## beta-cristobalite silicon(IV) oxide (space group I-42d), under biaxial strain of +2.25% in the (001) plane
GW (G0W0@PBE) results
computed bandgap energy: 8.89 eV
measured: unstrained SiO2 (quartz, P3121): band gap 9.0 eV (approximate)

## rock-salt magnesium monosulfide, uniaxial strain ε = +3% along [110]
HSE06@PBE results
computed bandgap energy: 3.56 eV